Computed values

Compound	Symmetry	Case	Functional	Remark	Result
Mn6RuPd	Pm-3, #200	-	r2SCAN	not the ground state; doubtful	magnetic moment 2.79 μB/atom
manganese carbodiimide	P6_3/mmc, #194	with the lattice vectors of CoCN2	HSE06	-	elastic tensor component C11 310.6 GPa; elastic tensor component C12 213.7 GPa; elastic tensor component C13 298.9 GPa; elastic tensor component C33 701.9 GPa; elastic tensor component C44 -138.4 GPa; largest on-site spin moment 4.179 μ_B
RbMgCrCl6	P312	-	HLE16	doubtful	direction-averaged hole mass mh (harmonic mean) 5.923 m_0
Sn2S3Te	P3m1, #156	-	rev-vdW-DF2	-	cell parameter a 3.766 Å; c-axis length 12.30 Å; mass per unit volume 5.068 g/cm3; average distance from each atom to its closest neighbor 2.675 Å; shortest Te nearest-neighbour distance 2.955 Å; first-shell Te bond distance (max.) 2.955 Å